Relaxed structures from a DFT study of a Ga vacancy near the interface of pseudomorphic Al0.25Ga0.75N on GaN(0001)

They can include metastable forms and reference structures, such as a clean host or a free molecule. Learned potentials proposed many of the starting structures, and made any amorphous part.

A periodic cell (Al20Ga139N160, charge -3), relaxed in r2SCAN:
319
Lattice="12.7344 0 0 0 11.0283 0 0 0 25.7721" pbc="T T T"
N -0.001 1.841 0.7
N 3.183 1.839 0.655
N 6.367 1.841 0.704
N 9.55 1.839 0.659
N 1.59 4.595 0.701
N 4.777 4.595 0.704
N 7.957 4.595 0.707
N 11.143 4.595 0.704
N -0.001 7.353 0.657
N 3.184 7.355 0.703
N 6.367 7.352 0.661
N 9.55 7.354 0.706
N 1.593 10.109 0.7
N 4.774 10.109 0.703
N 7.96 10.109 0.706
N 11.14 10.109 0.702
Ga 1.596 0.923 1.334
Ga 4.769 0.923 1.337
Ga 7.963 0.923 1.339
Ga 11.137 0.923 1.336
Ga 0 3.677 1.348
Ga 3.183 3.671 1.337
Ga 9.55 3.671 1.34
Ga 1.586 6.437 1.335
Ga 4.779 6.437 1.339
Ga 7.953 6.437 1.343
Ga 11.148 6.437 1.339
Ga 0 9.185 1.336
Ga 3.182 9.191 1.348
Ga 6.366 9.185 1.339
Ga 6.366 3.677 1.351
Ga 9.55 9.191 1.35
N 1.592 0.921 3.279
N 4.773 0.921 3.283
N 7.959 0.92 3.286
N 11.139 0.921 3.282
N 3.183 3.675 3.282
N 6.366 3.677 3.294
N 9.549 3.675 3.287
N 12.733 3.678 3.29
N 1.589 6.436 3.281
N 4.776 6.435 3.286
N 7.956 6.434 3.291
N 11.143 6.435 3.286
N 3.182 9.19 3.289
N 6.367 9.187 3.286
N 9.548 9.19 3.293
N 12.733 9.188 3.281
Ga 0 1.838 3.939
Ga 3.181 1.839 3.942
Ga 6.365 1.837 3.941
Ga 9.55 1.838 3.944
Ga 1.591 4.598 3.938
Ga 4.773 4.596 3.942
Ga 7.958 4.594 3.945
Ga 11.141 4.596 3.941
Ga 0 7.353 3.943
Ga 3.181 7.352 3.94
Ga 6.365 7.352 3.947
Ga 9.55 7.351 3.943
Ga 1.59 10.112 3.938
Ga 4.774 10.11 3.937
Ga 7.957 10.11 3.942
Ga 11.143 10.11 3.936
N 3.182 1.839 5.875
N 6.366 1.838 5.881
N 9.548 1.839 5.883
N 12.733 1.839 5.873
N 1.591 4.6 5.874
N 4.775 4.596 5.881
N 7.957 4.594 5.889
N 11.139 4.596 5.881
N 3.182 7.351 5.879
N 6.365 7.352 5.888
N 9.549 7.351 5.886
N 12.733 7.351 5.881
N 1.59 10.11 5.873
N 4.776 10.109 5.873
N 7.957 10.11 5.884
N 11.139 10.108 5.872
Ga 4.769 0.918 6.541
Ga 7.956 0.921 6.545
Ga 11.145 0.918 6.54
Ga 0.002 3.675 6.542
Ga 3.178 3.675 6.542
Ga 6.361 3.673 6.547
Ga 9.553 3.674 6.546
Ga 1.59 6.434 6.546
Ga 4.769 6.432 6.546
Ga 7.957 6.432 6.543
Ga 11.145 6.432 6.545
Ga 0 9.194 6.54
Ga 3.18 9.193 6.541
Ga 6.362 9.193 6.542
Ga 9.552 9.193 6.541
Ga 1.589 0.919 6.553
N 1.589 0.92 8.468
N 4.776 0.911 8.464
N 7.956 0.919 8.483
N 11.137 0.911 8.463
N 0.003 3.686 8.466
N 3.175 3.686 8.465
N 6.361 3.672 8.489
N 9.552 3.672 8.486
N 1.59 6.444 8.484
N 4.772 6.432 8.484
N 7.957 6.428 8.486
N 11.14 6.432 8.483
N 3.191 9.192 8.465
N 6.368 9.187 8.482
N 9.545 9.187 8.483
N 12.723 9.192 8.462
Ga 6.348 1.826 9.149
Ga 9.564 1.827 9.144
Ga 1.591 4.596 9.137
Ga 4.756 4.586 9.15
Ga 7.957 4.585 9.138
Ga 11.155 4.587 9.148
Ga 9.553 7.349 9.134
Ga 0.001 7.37 9.144
Ga 3.179 7.369 9.148
Ga 6.361 7.35 9.132
Ga 4.764 10.115 9.134
Ga 7.955 10.111 9.133
Ga 11.151 10.115 9.133
Ga 0.014 1.831 9.19
Ga 3.164 1.832 9.189
Ga 1.588 10.128 9.19
N 3.321 1.924 11.026
N 12.591 1.921 11.028
N 1.587 9.946 11.028
N 6.387 1.82 11.091
N 9.523 1.824 11.083
N 1.592 4.611 11.081
N 4.789 4.621 11.091
N 7.958 4.592 11.087
N 11.118 4.622 11.089
N 3.207 7.33 11.089
N 12.707 7.332 11.083
N 6.376 7.359 11.079
N 9.538 7.357 11.083
N 4.784 10.106 11.079
N 7.954 10.105 11.083
N 11.133 10.105 11.077
Ga 4.716 0.933 11.708
Ga 7.958 0.918 11.721
Ga 11.189 0.934 11.704
Ga 0.009 3.635 11.692
Ga 3.167 3.63 11.706
Ga 6.351 3.659 11.698
Ga 9.561 3.657 11.707
Ga 1.588 6.443 11.706
Ga 4.781 6.434 11.72
Ga 7.955 6.43 11.715
Ga 11.136 6.434 11.719
Ga 0.033 9.219 11.704
Ga 3.145 9.221 11.694
Ga 6.356 9.197 11.717
Ga 9.556 9.199 11.705
N 4.752 0.935 13.69
N 7.989 0.934 13.691
N 11.099 0.934 13.682
N 9.548 3.638 13.682
N 3.187 3.652 13.688
N 6.367 3.674 13.659
N 12.729 3.688 13.659
N 1.559 6.454 13.683
N 4.814 6.454 13.691
N 7.927 6.45 13.684
N 11.165 6.453 13.69
N 12.723 9.146 13.683
N 3.19 9.183 13.66
N 6.368 9.155 13.686
N 9.547 9.191 13.661
N 1.625 0.94 13.97
Ga 0.027 1.822 14.24
Ga 1.589 10.142 14.24
Al 3.162 1.829 14.262
Ga 6.359 1.831 14.281
Al 9.557 1.832 14.27
Ga 1.59 4.588 14.274
Ga 4.768 4.593 14.28
Ga 7.958 4.589 14.279
Ga 11.148 4.59 14.278
Al -0.001 7.358 14.268
Ga 3.181 7.36 14.277
Al 6.366 7.355 14.276
Ga 9.552 7.356 14.285
Ga 4.761 10.116 14.279
Ga 7.958 10.11 14.286
Ga 11.154 10.117 14.276
N 9.546 1.84 16.178
N 3.232 1.868 16.205
N 12.73 7.346 16.178
N 6.372 7.357 16.18
N 6.379 1.876 16.257
N 12.7 1.897 16.273
N 1.562 4.58 16.256
N 4.817 4.587 16.256
N 7.929 4.58 16.253
N 11.167 4.585 16.255
N 3.189 7.382 16.255
N 9.548 7.392 16.256
N 1.624 10.051 16.273
N 4.747 10.092 16.259
N 7.991 10.092 16.257
N 11.11 10.091 16.255
Ga 1.599 0.925 16.715
Ga 4.777 0.928 16.845
Ga 7.968 0.926 16.84
Ga 11.142 0.928 16.837
Ga 3.19 3.677 16.843
Al 6.369 3.677 16.837
Ga 9.553 3.669 16.837
Al 12.73 3.677 16.837
Ga 1.587 6.436 16.834
Ga 4.784 6.438 16.838
Ga 7.954 6.438 16.84
Ga 11.148 6.438 16.838
Ga 0.006 9.184 16.836
Al 3.18 9.187 16.838
Ga 6.365 9.189 16.841
Al 9.554 9.195 16.838
N 0 3.687 18.745
N 6.369 3.677 18.741
N 3.193 9.188 18.745
N 9.549 9.191 18.741
N 1.628 0.941 18.77
N 4.751 0.936 18.819
N 7.994 0.939 18.813
N 11.104 0.937 18.815
N 3.186 3.649 18.818
N 9.551 3.639 18.811
N 1.559 6.457 18.81
N 4.812 6.455 18.812
N 7.927 6.452 18.811
N 11.174 6.455 18.811
N 6.371 9.152 18.812
N 12.729 9.15 18.815
Ga 0.013 1.84 19.37
Al 3.176 1.836 19.377
Ga 6.369 1.845 19.402
Al 9.554 1.838 19.402
Ga 1.587 4.597 19.398
Ga 4.782 4.595 19.401
Ga 7.955 4.592 19.4
Ga 11.149 4.594 19.4
Al 0.001 7.356 19.4
Ga 3.185 7.36 19.399
Al 6.369 7.354 19.402
Ga 9.552 7.36 19.4
Ga 1.598 10.121 19.37
Ga 4.772 10.107 19.401
Ga 7.966 10.108 19.401
Ga 11.139 10.108 19.398
N 3.184 1.839 21.285
N 9.55 1.841 21.299
N 0 7.352 21.298
N 6.369 7.354 21.299
N 0.001 1.878 21.355
N 6.369 1.879 21.37
N 1.559 4.579 21.368
N 4.811 4.578 21.37
N 7.926 4.578 21.369
N 11.174 4.578 21.369
N 3.185 7.39 21.369
N 9.551 7.392 21.369
N 1.626 10.092 21.354
N 4.745 10.09 21.37
N 7.993 10.092 21.369
N 11.108 10.091 21.369
Ga 1.598 0.923 21.95
Ga 4.767 0.925 21.957
Ga 7.966 0.924 21.965
Ga 11.141 0.925 21.956
Al 0 3.674 21.958
Ga 3.184 3.667 21.956
Al 6.368 3.678 21.967
Ga 9.551 3.671 21.964
Ga 1.586 6.437 21.963
Ga 4.782 6.438 21.964
Ga 7.954 6.438 21.965
Ga 11.149 6.438 21.963
Ga 0.004 9.187 21.955
Al 3.181 9.193 21.958
Ga 6.367 9.185 21.965
Al 9.552 9.192 21.966
N 1.627 0.941 23.916
N 4.74 0.941 23.92
N 7.994 0.94 23.925
N 11.107 0.941 23.92
N 3.184 3.636 23.92
N 9.55 3.637 23.925
N -0.001 3.677 23.856
N 6.368 3.678 23.862
N 1.557 6.455 23.923
N 4.811 6.455 23.925
N 7.924 6.454 23.925
N 11.177 6.455 23.924
N 0 9.151 23.919
N 3.183 9.191 23.856
N 6.367 9.15 23.925
N 9.55 9.191 23.862
Ga 0.001 1.843 24.521
Al 3.183 1.839 24.531
Ga 6.366 1.843 24.526
Al 9.552 1.839 24.534
Ga 1.588 4.593 24.522
Ga 4.778 4.594 24.526
Ga 7.955 4.594 24.529
Ga 11.147 4.594 24.526
Al 0 7.354 24.533
Ga 3.183 7.359 24.524
Al 6.367 7.353 24.537
Ga 9.551 7.357 24.528
Ga 1.595 10.109 24.521
Ga 4.771 10.109 24.523
Ga 7.963 10.108 24.528
Ga 11.14 10.109 24.523

A periodic cell (Al20Ga139N160, charge -2, net moment 1 μB), relaxed in r2SCAN:
319
Lattice="12.7344 0 0 0 11.0283 0 0 0 25.7721" pbc="T T T"
N 3.181 1.839 0.657
N 6.364 1.841 0.706
N 9.547 1.839 0.659
N 12.731 1.841 0.702
N 1.587 4.595 0.703
N 4.774 4.595 0.706
N 7.954 4.595 0.707
N 11.141 4.595 0.704
N 3.181 7.355 0.704
N 6.365 7.353 0.662
N 9.547 7.354 0.706
N 12.731 7.353 0.658
N 1.591 10.109 0.702
N 4.771 10.109 0.704
N 7.958 10.109 0.706
N 11.137 10.109 0.703
Ga 1.594 0.923 1.332
Ga 4.767 0.923 1.334
Ga 7.961 0.923 1.336
Ga 11.134 0.923 1.333
Ga 3.18 3.671 1.334
Ga 6.364 3.677 1.349
Ga 9.548 3.671 1.336
Ga 12.731 3.677 1.345
Ga 1.583 6.437 1.333
Ga 4.777 6.437 1.336
Ga 7.951 6.437 1.339
Ga 11.145 6.437 1.335
Ga 3.18 9.191 1.345
Ga 6.364 9.185 1.336
Ga 9.548 9.191 1.347
Ga 12.731 9.185 1.333
N 1.589 0.921 3.281
N 4.77 0.921 3.285
N 7.956 0.92 3.287
N 11.135 0.921 3.282
N 3.18 3.675 3.284
N 6.364 3.676 3.295
N 9.546 3.675 3.286
N 12.73 3.678 3.29
N 1.586 6.436 3.282
N 4.774 6.434 3.287
N 7.953 6.434 3.29
N 11.14 6.435 3.285
N 3.18 9.19 3.29
N 6.364 9.187 3.286
N 9.545 9.19 3.293
N 12.73 9.188 3.281
Ga 3.178 1.838 3.936
Ga 6.363 1.837 3.935
Ga 9.547 1.838 3.938
Ga 12.73 1.838 3.931
Ga 1.588 4.598 3.931
Ga 4.77 4.596 3.935
Ga 7.956 4.595 3.938
Ga 11.138 4.596 3.934
Ga 3.179 7.351 3.933
Ga 6.363 7.352 3.94
Ga 9.548 7.352 3.937
Ga 12.731 7.353 3.936
Ga 1.587 10.11 3.931
Ga 4.772 10.109 3.931
Ga 7.954 10.11 3.936
Ga 11.139 10.11 3.93
N 3.177 1.838 5.878
N 6.363 1.838 5.882
N 9.544 1.839 5.881
N 12.728 1.839 5.872
N 1.588 4.599 5.874
N 4.772 4.595 5.882
N 7.954 4.594 5.887
N 11.135 4.596 5.878
N 3.179 7.35 5.878
N 6.362 7.351 5.887
N 9.546 7.351 5.884
N 12.73 7.351 5.878
N 1.587 10.108 5.871
N 4.774 10.108 5.874
N 7.954 10.109 5.883
N 11.136 10.108 5.871
Ga 1.58 0.915 6.533
Ga 4.769 0.916 6.526
Ga 7.955 0.919 6.536
Ga 11.139 0.917 6.53
Ga 3.175 3.677 6.527
Ga 6.361 3.674 6.536
Ga 9.55 3.674 6.537
Ga 12.731 3.676 6.531
Ga 1.586 6.435 6.536
Ga 4.767 6.433 6.536
Ga 7.956 6.432 6.535
Ga 11.141 6.432 6.537
Ga 3.178 9.191 6.531
Ga 6.361 9.191 6.533
Ga 9.549 9.192 6.533
Ga 12.729 9.192 6.531
N 1.577 0.915 8.463
N 4.768 0.913 8.467
N 7.95 0.918 8.48
N 11.132 0.912 8.458
N 3.173 3.678 8.467
N 6.359 3.671 8.485
N 9.548 3.673 8.482
N 12.733 3.687 8.461
N 1.587 6.441 8.48
N 4.769 6.428 8.48
N 7.954 6.428 8.481
N 11.137 6.434 8.478
N 3.188 9.189 8.46
N 6.364 9.187 8.479
N 9.543 9.188 8.48
N 12.721 9.192 8.458
Ga 3.148 1.823 9.101
Ga 6.352 1.828 9.13
Ga 9.558 1.83 9.135
Ga 1.581 4.598 9.126
Ga 4.759 4.589 9.131
Ga 7.957 4.588 9.129
Ga 11.148 4.591 9.138
Ga 6.36 7.348 9.123
Ga 3.176 7.364 9.138
Ga 9.55 7.351 9.127
Ga 12.73 7.368 9.135
Ga 4.763 10.106 9.125
Ga 7.954 10.108 9.127
Ga 11.147 10.115 9.126
Ga 12.73 1.837 9.171
Ga 1.584 10.113 9.174
N 3.368 1.947 10.995
N 12.603 1.927 11.019
N 1.601 9.969 11.022
N 6.356 1.822 11.082
N 9.519 1.827 11.076
N 1.582 4.611 11.075
N 4.772 4.591 11.082
N 7.95 4.59 11.08
N 11.114 4.626 11.082
N 3.203 7.323 11.082
N 6.367 7.345 11.072
N 12.709 7.344 11.077
N 9.535 7.359 11.078
N 4.781 10.095 11.075
N 7.949 10.104 11.078
N 11.136 10.111 11.072
Ga 4.76 0.882 11.742
Ga 7.956 0.914 11.718
Ga 11.192 0.934 11.704
Ga 12.726 3.647 11.695
Ga 3.146 3.692 11.738
Ga 6.356 3.663 11.705
Ga 9.557 3.662 11.706
Ga 4.774 6.427 11.72
Ga 7.956 6.429 11.714
Ga 11.134 6.443 11.717
Ga 1.579 6.451 11.707
Ga 0.038 9.232 11.703
Ga 3.144 9.205 11.696
Ga 6.361 9.181 11.716
Ga 9.558 9.201 11.703
N 4.749 0.934 13.69
N 7.986 0.936 13.682
N 11.105 0.938 13.675
N 9.546 3.64 13.676
N 3.184 3.65 13.688
N 6.365 3.674 13.656
N 12.727 3.69 13.654
N 4.81 6.449 13.683
N 1.558 6.454 13.678
N 7.926 6.45 13.678
N 11.166 6.456 13.684
N 3.189 9.182 13.655
N 6.367 9.153 13.681
N 9.548 9.193 13.655
N 12.729 9.153 13.676
N 1.638 0.949 13.89
Ga 0.037 1.822 14.24
Ga 1.592 10.154 14.24
Al 3.16 1.828 14.282
Ga 6.364 1.834 14.291
Al 9.559 1.834 14.268
Ga 1.581 4.593 14.285
Ga 4.772 4.594 14.29
Ga 7.959 4.592 14.283
Ga 11.146 4.594 14.28
Al -0.001 7.364 14.267
Ga 3.178 7.359 14.281
Al 6.366 7.353 14.276
Ga 9.551 7.358 14.286
Ga 4.761 10.106 14.29
Ga 7.959 10.11 14.286
Ga 11.155 10.119 14.276
N 9.547 1.84 16.172
N 3.223 1.863 16.206
N 7.928 4.58 16.249
N 6.37 7.356 16.176
N 12.731 7.35 16.173
N 11.11 10.093 16.249
N 6.376 1.876 16.255
N 12.711 1.891 16.262
N 1.561 4.58 16.255
N 4.814 4.585 16.254
N 11.167 4.584 16.25
N 3.187 7.384 16.251
N 9.547 7.392 16.251
N 1.624 10.066 16.263
N 4.746 10.093 16.257
N 7.99 10.093 16.252
Ga 1.598 0.925 16.759
Ga 7.969 0.925 16.843
Ga 11.143 0.929 16.835
Al 6.368 3.678 16.842
Ga 9.553 3.669 16.839
Al 12.73 3.675 16.837
Ga 1.584 6.439 16.839
Ga 4.782 6.44 16.843
Ga 7.954 6.439 16.843
Ga 11.148 6.44 16.839
Ga 0.006 9.188 16.835
Al 3.177 9.19 16.839
Ga 6.366 9.188 16.844
Al 9.554 9.196 16.838
Ga 4.775 0.927 16.852
Ga 3.187 3.677 16.851
N 6.368 3.678 18.741
N 12.733 3.686 18.741
N 3.189 9.189 18.742
N 9.549 9.192 18.738
N 1.627 0.942 18.78
N 4.749 0.937 18.818
N 7.993 0.94 18.81
N 11.105 0.938 18.809
N 3.184 3.648 18.818
N 9.549 3.639 18.808
N 1.558 6.457 18.808
N 4.811 6.455 18.81
N 7.925 6.453 18.809
N 11.173 6.456 18.808
N 6.37 9.153 18.81
N 12.729 9.152 18.809
Ga 0.008 1.842 19.381
Al 3.178 1.837 19.388
Ga 6.369 1.846 19.406
Al 9.553 1.839 19.403
Ga 1.585 4.597 19.402
Ga 4.781 4.595 19.406
Ga 7.954 4.593 19.403
Ga 11.148 4.595 19.401
Al -0.001 7.357 19.401
Ga 3.183 7.361 19.402
Al 6.367 7.354 19.404
Ga 9.551 7.361 19.402
Ga 1.596 10.118 19.381
Ga 4.77 10.106 19.404
Ga 7.965 10.108 19.403
Ga 11.138 10.109 19.399
N 3.182 1.84 21.289
N 9.549 1.841 21.297
N 6.367 7.354 21.298
N 12.733 7.353 21.296
N -0.001 1.878 21.357
N 6.368 1.879 21.37
N 1.557 4.579 21.368
N 4.809 4.579 21.37
N 7.925 4.578 21.368
N 11.173 4.579 21.367
N 3.183 7.391 21.368
N 9.549 7.392 21.367
N 1.624 10.093 21.357
N 4.743 10.091 21.37
N 7.991 10.092 21.368
N 11.107 10.091 21.366
Ga 1.596 0.924 21.955
Ga 4.766 0.925 21.961
Ga 7.965 0.925 21.966
Ga 11.138 0.925 21.959
Ga 3.182 3.669 21.96
Al 6.367 3.678 21.969
Ga 9.55 3.671 21.965
Al 12.733 3.676 21.961
Ga 1.584 6.438 21.964
Ga 4.78 6.439 21.966
Ga 7.952 6.439 21.966
Ga 11.148 6.439 21.964
Ga 0.001 9.187 21.958
Al 3.18 9.193 21.962
Ga 6.366 9.185 21.966
Al 9.55 9.192 21.966
N 1.625 0.941 23.919
N 4.738 0.941 23.922
N 7.992 0.94 23.925
N 11.105 0.941 23.921
N 3.182 3.637 23.922
N 9.548 3.637 23.925
N 6.366 3.678 23.863
N 12.731 3.677 23.858
N 1.555 6.455 23.924
N 4.809 6.455 23.925
N 7.922 6.455 23.925
N 11.175 6.455 23.924
N 3.181 9.192 23.858
N 6.365 9.151 23.926
N 9.548 9.191 23.861
N 12.732 9.151 23.92
Al 3.181 1.839 24.532
Ga 6.365 1.843 24.526
Al 9.549 1.839 24.534
Ga 12.733 1.843 24.522
Ga 1.586 4.594 24.523
Ga 4.776 4.594 24.526
Ga 7.953 4.594 24.528
Ga 11.145 4.594 24.525
Ga 3.181 7.359 24.525
Al 6.365 7.353 24.537
Ga 9.549 7.358 24.527
Al 12.732 7.354 24.533
Ga 1.593 10.109 24.522
Ga 4.769 10.109 24.524
Ga 7.961 10.108 24.527
Ga 11.137 10.109 24.523

A periodic cell (Al20Ga139N160, charge -2, net moment 1 μB), relaxed in r2SCAN:
319
Lattice="12.7344 0 0 0 11.0283 0 0 0 25.7721" pbc="T T T"
N 0 1.841 0.705
N 3.184 1.839 0.659
N 6.367 1.841 0.707
N 9.55 1.839 0.662
N 1.59 4.595 0.705
N 4.777 4.595 0.707
N 7.957 4.595 0.709
N 11.144 4.595 0.708
N -0.001 7.353 0.661
N 3.184 7.355 0.705
N 6.368 7.352 0.663
N 9.55 7.354 0.709
N 1.593 10.109 0.704
N 4.774 10.109 0.705
N 7.96 10.109 0.708
N 11.14 10.109 0.706
Ga 1.597 0.923 1.334
Ga 4.77 0.923 1.335
Ga 7.964 0.923 1.338
Ga 11.137 0.923 1.336
Ga 0 3.676 1.348
Ga 3.183 3.671 1.335
Ga 6.367 3.677 1.35
Ga 9.55 3.671 1.339
Ga 1.587 6.437 1.335
Ga 4.78 6.437 1.337
Ga 7.953 6.436 1.341
Ga 11.148 6.437 1.338
Ga 0 9.185 1.335
Ga 3.183 9.191 1.346
Ga 6.367 9.185 1.337
Ga 9.55 9.191 1.349
N 1.593 0.92 3.283
N 4.774 0.921 3.284
N 7.96 0.92 3.288
N 11.14 0.921 3.286
N -0.001 3.677 3.294
N 3.184 3.675 3.285
N 6.367 3.676 3.296
N 9.55 3.674 3.29
N 1.59 6.436 3.284
N 4.777 6.435 3.288
N 7.957 6.433 3.292
N 11.143 6.434 3.288
N -0.001 9.188 3.285
N 3.184 9.19 3.291
N 6.368 9.187 3.288
N 9.549 9.189 3.296
Ga 0.001 1.837 3.934
Ga 3.184 1.839 3.936
Ga 6.367 1.837 3.937
Ga 9.55 1.838 3.94
Ga 1.593 4.598 3.933
Ga 4.774 4.596 3.937
Ga 7.959 4.595 3.94
Ga 11.142 4.596 3.937
Ga 0.001 7.352 3.938
Ga 3.183 7.352 3.935
Ga 6.366 7.352 3.942
Ga 9.551 7.351 3.939
Ga 1.591 10.11 3.933
Ga 4.776 10.11 3.933
Ga 7.957 10.11 3.938
Ga 11.143 10.109 3.932
N 0.001 1.837 5.878
N 3.185 1.839 5.876
N 6.369 1.838 5.881
N 9.549 1.838 5.885
N 1.592 4.599 5.876
N 4.777 4.596 5.881
N 7.959 4.593 5.889
N 11.141 4.595 5.883
N 0 7.35 5.881
N 3.184 7.35 5.879
N 6.367 7.352 5.888
N 9.55 7.35 5.887
N 1.591 10.108 5.873
N 4.777 10.108 5.874
N 7.958 10.109 5.885
N 11.14 10.108 5.875
Ga 1.597 0.916 6.535
Ga 4.774 0.918 6.533
Ga 7.956 0.919 6.538
Ga 11.144 0.916 6.527
Ga 0.004 3.677 6.528
Ga 3.182 3.677 6.533
Ga 6.363 3.674 6.54
Ga 9.552 3.675 6.537
Ga 1.593 6.435 6.538
Ga 4.771 6.432 6.539
Ga 7.957 6.432 6.537
Ga 11.145 6.433 6.537
Ga 0 9.191 6.532
Ga 3.183 9.191 6.533
Ga 6.363 9.192 6.536
Ga 9.551 9.19 6.535
N 1.598 0.915 8.465
N 4.779 0.913 8.462
N 7.959 0.918 8.482
N 11.142 0.913 8.466
N 0.005 3.68 8.469
N 3.179 3.687 8.462
N 6.364 3.672 8.487
N 9.553 3.672 8.484
N 1.591 6.441 8.482
N 4.774 6.434 8.481
N 7.958 6.428 8.483
N 11.142 6.429 8.481
N 3.19 9.192 8.463
N 6.368 9.189 8.48
N 9.547 9.186 8.483
N 12.723 9.189 8.46
Ga 0.026 1.823 9.104
Ga 6.352 1.828 9.14
Ga 9.558 1.829 9.128
Ga 1.6 4.598 9.128
Ga 4.762 4.591 9.141
Ga 7.957 4.588 9.131
Ga 11.151 4.589 9.131
Ga 9.552 7.346 9.127
Ga 0.002 7.364 9.136
Ga 3.182 7.367 9.14
Ga 6.362 7.352 9.127
Ga 4.767 10.115 9.129
Ga 7.955 10.108 9.129
Ga 11.15 10.106 9.125
Ga 3.18 1.838 9.172
Ga 1.589 10.114 9.173
N 3.307 1.929 11.019
N 12.542 1.944 10.996
N 1.569 9.968 11.023
N 6.389 1.825 11.085
N 9.551 1.825 11.076
N 1.602 4.611 11.077
N 4.793 4.627 11.085
N 7.966 4.59 11.082
N 11.137 4.591 11.082
N 3.203 7.345 11.085
N 9.546 7.342 11.079
N 12.711 7.326 11.078
N 6.377 7.361 11.075
N 4.779 10.111 11.076
N 7.958 10.104 11.081
N 11.134 10.095 11.075
Ga 4.713 0.934 11.71
Ga 7.958 0.913 11.721
Ga 11.146 0.883 11.739
Ga 3.185 3.643 11.711
Ga 0.033 3.691 11.726
Ga 6.355 3.664 11.699
Ga 9.556 3.661 11.716
Ga 4.781 6.443 11.721
Ga 7.953 6.429 11.716
Ga 11.142 6.427 11.721
Ga 1.597 6.45 11.71
Ga 0.03 9.203 11.71
Ga 3.14 9.236 11.696
Ga 6.354 9.199 11.717
Ga 9.55 9.183 11.707
N 4.746 0.938 13.684
N 7.99 0.935 13.684
N 11.101 0.932 13.686
N 9.549 3.637 13.681
N 3.188 3.653 13.685
N 6.368 3.676 13.655
N 12.732 3.685 13.663
N 7.926 6.45 13.681
N 11.166 6.448 13.685
N 1.56 6.453 13.68
N 4.811 6.457 13.686
N 12.723 9.145 13.681
N 3.183 9.19 13.655
N 6.366 9.157 13.682
N 9.547 9.188 13.658
N 1.614 0.948 13.896
Ga 1.585 10.154 14.245
Ga 0.029 1.821 14.273
Al 3.151 1.828 14.259
Ga 6.356 1.834 14.283
Al 9.552 1.833 14.28
Ga 1.598 4.592 14.287
Ga 4.77 4.596 14.284
Ga 7.956 4.591 14.285
Ga 11.145 4.591 14.291
Al 0.001 7.357 14.273
Ga 3.18 7.365 14.28
Al 6.365 7.357 14.277
Ga 9.55 7.353 14.289
Ga 4.759 10.118 14.281
Ga 7.956 10.109 14.289
Ga 11.152 10.106 14.289
N 9.546 1.839 16.179
N 3.217 1.861 16.197
N 12.73 7.347 16.177
N 6.371 7.357 16.178
N 6.375 1.876 16.252
N 12.703 1.893 16.277
N 1.56 4.58 16.257
N 4.814 4.586 16.253
N 7.929 4.58 16.252
N 11.168 4.583 16.256
N 3.187 7.385 16.252
N 9.548 7.391 16.254
N 1.621 10.063 16.267
N 4.745 10.093 16.254
N 7.99 10.093 16.254
N 11.108 10.091 16.256
Ga 1.599 0.924 16.76
Ga 4.771 0.928 16.845
Ga 7.964 0.925 16.845
Ga 11.138 0.927 16.848
Ga 3.189 3.673 16.846
Al 6.367 3.677 16.84
Ga 9.551 3.669 16.845
Al 12.731 3.678 16.847
Ga 1.586 6.438 16.841
Ga 4.782 6.439 16.842
Ga 7.953 6.438 16.845
Ga 11.148 6.439 16.845
Ga 0.006 9.185 16.842
Al 3.178 9.191 16.839
Ga 6.363 9.189 16.844
Al 9.552 9.194 16.843
N -0.001 3.686 18.748
N 6.368 3.678 18.74
N 3.189 9.189 18.743
N 9.548 9.191 18.742
N 1.626 0.942 18.782
N 4.748 0.938 18.816
N 7.992 0.94 18.812
N 11.104 0.937 18.817
N 3.185 3.647 18.816
N 9.55 3.639 18.812
N 1.558 6.457 18.811
N 4.811 6.455 18.811
N 7.926 6.453 18.811
N 11.174 6.455 18.812
N 6.369 9.153 18.811
N 12.729 9.151 18.814
Ga 0.008 1.842 19.385
Al 3.178 1.837 19.387
Ga 6.367 1.845 19.406
Al 9.551 1.838 19.407
Ga 1.587 4.597 19.405
Ga 4.781 4.595 19.405
Ga 7.953 4.592 19.405
Ga 11.148 4.594 19.407
Al 0 7.355 19.405
Ga 3.184 7.362 19.403
Al 6.367 7.354 19.405
Ga 9.55 7.36 19.406
Ga 1.597 10.117 19.383
Ga 4.77 10.108 19.404
Ga 7.964 10.108 19.405
Ga 11.137 10.107 19.405
N 3.183 1.839 21.29
N 9.549 1.841 21.301
N 0 7.352 21.3
N 6.368 7.354 21.299
N 0 1.878 21.361
N 6.368 1.879 21.371
N 1.559 4.579 21.37
N 4.81 4.578 21.37
N 7.926 4.578 21.37
N 11.174 4.578 21.371
N 3.184 7.391 21.369
N 9.55 7.392 21.37
N 1.625 10.092 21.359
N 4.744 10.091 21.37
N 7.992 10.092 21.37
N 11.108 10.091 21.371
Ga 1.597 0.924 21.957
Ga 4.767 0.925 21.962
Ga 7.965 0.924 21.968
Ga 11.139 0.925 21.962
Al 0 3.675 21.964
Ga 3.183 3.668 21.961
Al 6.367 3.678 21.97
Ga 9.55 3.67 21.968
Ga 1.586 6.438 21.966
Ga 4.781 6.438 21.967
Ga 7.952 6.438 21.968
Ga 11.149 6.438 21.968
Ga 0.002 9.186 21.961
Al 3.182 9.193 21.963
Ga 6.367 9.185 21.967
Al 9.551 9.192 21.97
N 1.627 0.941 23.921
N 4.74 0.941 23.923
N 7.994 0.94 23.928
N 11.107 0.941 23.924
N 3.184 3.636 23.923
N 9.55 3.637 23.928
N -0.001 3.677 23.86
N 6.367 3.678 23.864
N 1.557 6.455 23.926
N 4.811 6.455 23.926
N 7.924 6.454 23.927
N 11.177 6.455 23.927
N 0 9.151 23.923
N 3.183 9.191 23.86
N 6.367 9.15 23.927
N 9.55 9.191 23.864
Ga 0.001 1.843 24.525
Al 3.183 1.839 24.533
Ga 6.366 1.843 24.527
Al 9.551 1.839 24.537
Ga 1.588 4.593 24.525
Ga 4.778 4.594 24.527
Ga 7.955 4.594 24.53
Ga 11.147 4.594 24.528
Al 0 7.354 24.535
Ga 3.183 7.358 24.526
Al 6.367 7.353 24.538
Ga 9.55 7.357 24.53
Ga 1.595 10.109 24.524
Ga 4.771 10.108 24.525
Ga 7.962 10.108 24.529
Ga 11.139 10.108 24.526
